Simulation summary

When InAlP2:Zn (P-4m2, 12.5% of In sites, [Zn] = 1.4×10²¹ cm⁻³) (ordered alloy, neutral dopants in a periodic supercell, undoped r2SCAN lattice parameters, without SOC) is calculated with LAK on r2SCAN geometries (remark: not checked against measurements), the ratio of doped to pristine band group velocity at the Fermi level, with supercell folding corrected for is 1, the spectral weight of the unfolded band at the Fermi surface is 87 %, the fraction of the band's weight on zinc at the Fermi surface is 5.7 % and the host band weight on the substitution site before doping (at the Fermi surface) is 2.2 %.